{"compound": "rhombohedral Zn5SeTe4", "space_group": "R3m, #160", "method": "r2SCAN", "E_form [eV atom⁻¹]": -0.60}